Simulation summary

| crystal | space group | theory | remark | enthalpy of mixing ΔH_mix from the C2/c end members ScTaO₄ and ScNbO₄ [meV per atom] |
|---|---|---|---|---|
| Sc₂TaNbO₈ | #5 | HSE06 | doubtful: it includes the strain energy of another functional's geometry | 0.335 |